Computed values

- Zn$_{3}$As$_{2}$Se$_{6}$ (I-43m), Cu$_{Zn}$: r2SCAN+rVV10, against HSE06's band edges copper acceptor ionization energy 1.22 eV, ionization energy of the deepest defect level, measured from the nearer band edge 1.22 eV